DFT results

NbAuZn2 (space group Cmmm) by r²SCAN+SOC -> electronic density of states near the Fermi level (within about 0.4 eV) 0.384 states/eV per atom
Ru4Ni2Al5Ga (space group I4/mmm) by vdW-DF -> electronic density of states near the Fermi level (within about 0.4 eV) 0.562 states/eV per atom
Ti₄SnGeAs₂Te₄ (space group I-42m), pressure: 3 GPa by DFT (LDA) -> electronic density of states near the Fermi level (within about 0.4 eV) 0.492 states/eV per atom
La4CuAu2Ge (space group Pmm2) by HISS -> electronic density of states near the Fermi level (within about 0.4 eV) 0.720 states/eV per atom, ΔH_mix relative to La₄Au₃Ge (Pmm2) and La₄Cu₃Ge (Pmm2) 0.778 meV per atom
MnGaSn (space group I4mm), +1.5% biaxial strain in (001), no Poisson relaxation by HISS -> electronic density of states near the Fermi level (within about 0.4 eV) 0.369 states/eV per atom, largest local spin magnetic moment μ_spin 4.623 μ_B
ScPt₂Cd (space group Fmmm) by HISS -> electronic density of states near the Fermi level (within about 0.4 eV) 0.255 states/eV per atom, highest phonon frequency at q = 0 for the cell used in the calculation 280.1 1/cm
LaAgPt2Tl2 (space group Cccm) by DFT (r2SCAN) -> electronic density of states near the Fermi level (within about 0.4 eV) 0.611 states/eV per atom
MnFeAuC (space group P2/m) by DFT (r2SCAN) -> electronic density of states near the Fermi level (within about 0.4 eV) 0.493 states/eV per atom, spin polarization near E_F -53.66 %, highest phonon frequency at q = 0 for the cell used in the calculation 657.2 1/cm, largest local spin magnetic moment μ_spin 2.742 μ_B, ΔH_mix relative to Mn₂AuC (R-3m) and Fe₂AuC (R-3m) 2.467 meV per atom